At the r2SCAN level, TiPN₃ (C2/c) shows a formation energy of -1.02 eV/atom.

According to r2SCAN+rVV10, KLi₂O₃H₃ (P2₁/m) has a formation energy of -1.63 eV/atom.